When NH2NH adsorbed on Rh(111) is calculated with rev-vdW-DF2, the closest N(ads)–Rh(surf) contact is 2.07 Å, the N–H bond length in the adsorbate is 1.03 Å and the intramolecular N–N bond length of the adsorbed species is 1.45 Å.
When NH3 adsorbed on the Al/Rh termination of RhAl(110) is calculated with rev-vdW-DF2, the closest N(ads)–Rh(surf) contact is 2.24 Å and the N–H bond length in the adsorbate is 1.02 Å.